Computed values

Formula	Symmetry	Case	Method	Remark	Result
the reaction Rh(EtCp)(cod)* + O* → Rh(cyclo[C(CHCH3)CHCHCHCH])(cod)* + OH* on Rh(211)	-	cod: 1,5-cyclooctadiene	rev-vdW-DF2	this method puts whole depositions too far uphill; an adsorbate's ring lies on the surface, and has nearly left its metal; a bond is so stretched that an adsorbate may be little more than its pieces	reaction energy for separately adsorbed reactants and products -1.25 eV
gas-phase formation of AlH(C2H5)2 and Zn(C2H5)(CH3) from AlH(C2H5)(CH3) and Zn(C2H5)2 via ligand exchange	-	-	ωB97X-D3(BJ)	-	entropy of reaction at 298 K and 1 bar -6.2 J/(mol K); vibrational zero-point term in Δ_rH -0.1 kJ mol⁻¹
bare α-Al2O3 (1-102) substrate	-	Br atom (bonded to Al of the surface; accepting an H bond from O) of reacted HBr (split into Br (on Al) and H (on O)), coverage 0.82 per nm²	PBEsol ΔSCF on r2SCAN+rVV10 geometries	not checked against measurements; other products may be lower	ΔBE(Br 3d5/2) vs. Br bonded to H in HBr(g) -3.46 eV
clean Ir(111)	-	B atom (bonded to 3 C, and to 3 Ir of the surface) of intact adsorbed BMe3, coverage 0.98 per nm²	RPBE ΔSCF on r2SCAN+rVV10 geometries	its lab check passed, but had no case like this; at best metastable, as a reacted form is lower	B 1s core-level binding energy relative to E_F (calibrated against one experimental peak) 189.38 eV
wurtzite GaN	P63mc	B on Ga's site next to Fe on Ga's site, net spin 4 μB at charge +1 and 5 μB at charge 0	DFT-r2SCAN	may be a broken-symmetry spin state; from an extrapolated curve; such barriers missed their lab check, and real ones can be far lower	Marcus barrier height for electron trapping at the defect with charge +1 0.68 eV; ΔE_b for hole capture, q = 0 (classical, from potential energy curves along the configuration coordinate) 0.23 eV; activation barrier for capture of a hole at charge 0, Marcus model 0.17 eV
amorphous InGaO_x (In/Ga = 1/2)	-	O atom (bonded to 2 In and 2 Ga at 1.91 to 2.27 Å), defect-free, quenched sample 7	HSE06 on r2SCAN geometries	such values missed their lab check; a learned potential made the glass	nuclear quadrupole coupling constant C_Q of ¹⁷O -3.38 MHz
polar o-ZrO2 with 6.25% of the cations replaced by Sn	-	(001) film at -2% biaxial strain, one quasi-random Zr30Sn2O64 cell, single domain, axis 1 the long one and 3 along the polarization as counted from fluorite	DFT-r2SCAN	not checked against measurements	substrate-clamped piezoelectric constant d33,f in the out-of-plane direction -2.56 pm/V
Si2CN4	Aea2	Ga on C's site	DFT-r2SCAN	this charge state isn't settled	shortest Ga–N separation, defect charge +2 1.85 Å; Δr(Ga) from the lattice site, q = +2 1.85 Å; shortest Ga–N separation, defect charge +1 1.77 Å; Δr(Ga) from the lattice site, q = +1 0.97 Å
AlN(10-10) (clean surface)	-	C atom (in C4H12N2Sn; bonded to 3 H and N; C-N 1.44 Å; one of 2 alike) of reacted Sn(NMe2)4 (split into C4H12N2Sn (on Al and N), C2H6N (on Al and N) and C2H6N (on Al)), coverage 0.59 per nm²	PBEsol ΔSCF on r2SCAN+rVV10 geometries	not checked against measurements; other products may be lower	XPS chemical shift of C 1s relative to carbon bonded to 3 H and N in gaseous tetrakis(dimethylamino)tin -1.25 eV
interstitial Cl in amorphous Ga-Zn oxide (Ga:Zn = 2:1)	-	charge -1, as a chloride ion, with Cl bonded to Zn at 2.31 Å, Zn at 2.40 Å	DFT-r2SCAN	a learned potential made the glass	highest defect-mode frequency in the harmonic, fixed-host approximation 291 cm⁻¹; Bader effective charge of that Cl -0.64 e
NaCl-type MgO supercell (16 f.u.) with 1 Ge substituting for Mg and 1 Mg vacancy	-	lowest arrangement found, stress-free, space group I4/mmm, pseudocubic axes a ≤ b ≤ c	PBEsol on r2SCAN+rVV10 geometries	not checked against measurements	site-averaged aa component of the Mg Born effective charge tensor 1.97 e; mean Born effective charge Z*_bb of Mg 1.97 e; mean magnesium Born dynamical charge along c 1.98 e; site-averaged aa component of the Ge Born effective charge tensor 3.81 e; mean Born effective charge Z*_bb of Ge 3.81 e; mean germanium Born dynamical charge along c 3.20 e
α-cristobalite SiO2(101) surface with 4.9 single silanol groups per nm²	-	O atom (in C5H5O3Ru; bonded to 2 O) of the adsorbed product of the step O-Ru(C5H5)* + O3 → O-Ru(C5H5O3)* (earlier: RuCp2 binds at O-H and loses Cp as CpH), coverage 0.61 per nm²	r2SCAN on r2SCAN+rVV10 geometries	the product may have lower forms; less sure, as electrons probably drifted into a level that the hole pulls down	Bader charge on O in the core-hole state, including the charge of the hole 0.03 e; Bader electrons gained by the adsorbate upon core-hole creation (overestimates the charge transfer) 0.14
diamond cubic silicon	-	Ni_{i}-S_{Si} complex, charge +1, spin 1/2, about C1 symmetry, nucleus: Si with 1 Ni at 2.28 Å and 3 Si at 2.31 to 2.34 Å, 2.28 Å from the atom with the most spin	DD-PBE0 on HSE06 geometries	-	atomic spin population (Voronoi partitioning) 0.147 electrons
ferroelectric orthorhombic hafnium oxide	-	H_{i}-Y_{Hf} complex, charge 0, C1 symmetry, atom: the defect's H, with 1 O and 2 Hf as neighbours	DFT-r2SCAN	-	Einstein wavenumber ν̃_E in the stiffest direction with the remaining atoms held fixed 3488 cm⁻¹; single-atom vibrational frequency along the axis of intermediate stiffness with all other atoms frozen 942 cm⁻¹; Einstein-oscillator wavenumber ν̃_E for one atom vibrating along its axis of smallest force constant in an otherwise rigid lattice 713 cm⁻¹
rearranged bare monoclinic ZrO2(001) after adsorption of 16.8 HF/nm²	-	1.07 nm² cell	rev-vdW-DF2//r2SCAN+rVV10	a rebuilt layer, which a real surface needn't reach	ΔV_vac relative to the unmodified surface, referenced to the bulk-like potential in the slab interior -0.17 eV
polar Pca2₁ phase of ZrO2 with 3.12 cat.% Zn and compensating vacancies on 1.56% of O sites	-	(111) film at -2% biaxial strain, one quasi-random Zr31ZnO63 cell, uniform polarization reversal through the tetragonal structure	DFT-r2SCAN	not checked against measurements	polarization reversal barrier 24.5 meV per formula unit; energy of the switched state relative to the initial state, with the dopant sites unchanged 9.4 meV per formula unit; ferroelectric polarization P_s along c, half of the total reversal 2P_s 50.1 μC cm⁻²
Al8SbAs7	F-43m	interstitial W, an ordered alloy	DFT-r2SCAN	-	net atomic charge of W from Bader analysis, defect charge state +2 0.00 e; net atomic charge of W from Bader analysis, defect charge state +1 -0.34 e; net atomic charge of W from Bader analysis, defect charge state 0 -0.66 e
H-terminated GaP(001)-(2×2)	-	neutral S atom on P's site, one H on each dimer, 1.18 nm² cell	rev-vdW-DF2//r2SCAN+rVV10	r2SCAN+rVV10 missed its lab check; includes a rearrangement of the surface	segregation energy from the ninth atomic layer to the top atomic layer (a covered site) (negative if favourable) -0.43 eV; segregation energy from the ninth atomic layer to the top atomic layer (a threefold site next to one anion) (negative if favourable) -0.79 eV; third-layer segregation energy relative to the ninth atomic layer (negative if favorable) -0.26 eV; segregation energy from the ninth to the fifth atomic layer (negative if favourable) -0.11 eV
HfSiO4	I41/amd	F on O's site next to Y on Hf's site, charge -1, spin 1/2, about Cs symmetry, nucleus: F with 1 Si at 1.95 Å, 1 Hf at 2.34 Å and 1 Y at 2.34 Å, part of the defect, 1.95 Å from the atom with the most spin	DFT-HSE06	this charge is never the stable one	atomic spin population (Voronoi partitioning) 0.000 electrons
ordered AlSb0.75As0.25	P-43m	H_{Sb}, an ordered alloy	r2SCAN+rVV10	-	number of unpaired spins in charge state +2 0.0; number of unpaired spins in charge state 0 0.0; number of unpaired spins in charge state -1 1; number of unpaired spins in charge state -2 0.0; H site-projected magnetic moment inside the PAW augmentation sphere, defect charge -1 -0.01 μB
organosilicate glass (SiCOH) with one methyl group to three Si (modelled as Si30C10O55H30)	-	reaction Si-CH3 + CH3OH → Si-OCH3 + CH4 of one molecule with one Si-CH3 bond, at one 1.83 Å bond picked for a low transition state, with the attacked Si bonded to 3 O and 1 C, and the leaving C to 3 H and 1 Si at angles of 108°, 112° and 113° to the bond	PBE0-D3(BJ) on r2SCAN+rVV10 geometries	barely checked against measurements; the glass is a bond-switching model; probably about 0.2 eV too low, to judge by coupled cluster on molecules	E_TS (vs. free gas + empty glass) 1.49 eV; activation energy relative to the molecule's lowest-energy state next to the bond 1.96 eV
C	Fd-3m	N on C's site next to Si on C's site, charge 0, Cs symmetry, atom: the defect's N, with 2 C and 1 Si as neighbours	DFT-r2SCAN	-	Einstein wavenumber ν̃_E in the stiffest direction with the remaining atoms held fixed 1079 cm⁻¹; single-atom vibrational frequency along the axis of intermediate stiffness with all other atoms frozen 949 cm⁻¹; Einstein-oscillator wavenumber ν̃_E for one atom vibrating along its axis of smallest force constant in an otherwise rigid lattice 686 cm⁻¹
hydrolytic cleavage in water of the silicon–chlorine bond on a halogen-etched silicon surface modeled as a Si(SiH3)3–Cl cluster	-	2 further explicit waters, in pure water, associative path	ωB97M-V/SMD//B3LYP-D4	this method missed its lab check	electronic energy of the pre-reaction complex with respect to the separated reactants -28.3 kJ mol⁻¹; electronic energy of the intermediate adduct with respect to the isolated reactants -37.4 kJ mol⁻¹; electronic energy of TS2 (Si-Cl bond cleavage and H transfer) relative to the separated reactants -23.2 kJ mol⁻¹; E_elec(PC) rel. to isolated reactants -30.2 kJ mol⁻¹
an O vacancy near the interface of SiO2 on Si(001)	-	5.9 Å into the amorphous SiO2 from interface 1, total charge 0, reaction: Si-Si + a free H atom → Si• + H-Si, or a bridge of H	DFT-r2SCAN	one path at one site in one model; the climb out of an intermediate well exceeds this barrier; more than one step, with one saddle converged; not checked against measurements	energy barrier from the initial state to the transition state 0.17 eV
gaseous Ti(iPr)(OMe)3	-	name: isopropyltrimethoxotitanium	binary-encounter-Bethe (BEB) theory on G0W0 levels//ωB97X-D3(BJ)	not checked against measurements	total ionisation cross section σ_ion for 10 eV electrons 0.247 Å²; total ionisation cross section σ_ion for 12 eV electrons 1.22 Å²; total ionisation cross section σ_ion for 15 eV electrons 3.84 Å²; total ionisation cross section σ_ion for 20 eV electrons 9.98 Å²; total ionisation cross section σ_ion for 30 eV electrons 18.8 Å²; total ionisation cross section σ_ion for 50 eV electrons 26.3 Å²
amorphous multicomponent oxide with In, Ga and Zn cations in a mole ratio of 1:2:1	-	O atom (bonded to 1 In, 1 Ga and 1 Zn; 3.09 Å from the defect) at interstitial H (charge -1; as H on metal; nearest metals In at 1.7 Å, Ga at 2.5 Å, Ga at 3.1 Å, Ga at 3.1 Å and In at 3.2 Å)	LAK on r2SCAN geometries	such values missed their lab check; a learned potential made the glass; usually not the lowest form at this charge	nuclear quadrupole coupling constant C_Q of ¹⁷O -3.99 MHz
[Y(C6H4O2)2(H2O)4]⁻(aq)	-	square antiprismatic, singlet, ligand bound by 4 phenolic O; ligand, in any protonation state: catecholate	B3LYP-D4/C-PCM with no outer waters	-	length of the O–H bond to the most positive H atom 0.970 Å; vibrational ZPE 703.2 kJ mol⁻¹; coordination number of Y 8
ferroelectric lithium tantalate	-	Nb_{Ta}	DFT-HSE06	-	shortest Nb–O separation, defect charge +3 1.82 Å; Δr(Nb) from the lattice site, q = +3 0.43 Å; shortest Nb–O separation, defect charge 0 1.89 Å; Δr(Nb) from the lattice site, q = 0 0.02 Å; shortest Nb–O separation, defect charge -1 1.90 Å; Δr(Nb) from the lattice site, q = -1 0.06 Å
bare β-Si3N4(10-10)	-	surface N atom (bonded to N and 2 Si; 0.1 Å below the adsorbate-free surface's top heavy atom; one of 2 alike) beside intact adsorbed O3, coverage 0.76 per nm²	r2SCAN on r2SCAN+rVV10 geometries	a bond of the surface opens	ground-state q_Bader(N) -1.50 e; peak-to-peak variation of the initial-state nitrogen 1s shift among like atoms 0.09 eV
isolated Ti adatom on Ru(0001) under 1.5% biaxial compressive strain	-	-	transition-state theory on PBEsol with r2SCAN+rVV10's prefactor	not checked against measurements	hopping rate per path in the easiest direction at 25 °C 1.4e+06 s⁻¹; hopping rate per path in the easiest direction at 100 °C 2.8e+07 s⁻¹; hopping rate per path in the easiest direction at 250 °C 8e+08 s⁻¹; hopping rate per path in the easiest direction at 400 °C 5.2e+09 s⁻¹
am-Ga2O3	-	Ga atom (bonded to 4 O; 1.55 Å from the defect) at an O vacancy (charge +2; the missing O was bonded to 3 Ga; nearest metals Ga at 1.6 Å, Ga at 2.0 Å, Ga at 2.1 Å, Ga at 3.6 Å and Ga at 3.6 Å)	LAK on r2SCAN geometries	such values missed their lab check; a learned potential made the glass; includes a lasting rearrangement of the glass	⁷¹Ga quadrupole coupling constant (C_Q) -18.7 MHz
cubic Y2O3	Ia-3	Sc on Y's site, on the Y site with 6 O neighbours at a mean 2.28 Å, net spin 0 μB at charge 0 and 1 μB at charge -1	DD-r2SCAN	from an extrapolated curve; such values missed their lab check	Franck–Condon shift d_FC in charge state -1, from the geometry of charge state 0 1.40 eV; HR factor, q = -1, starting at the q = 0 geometry 36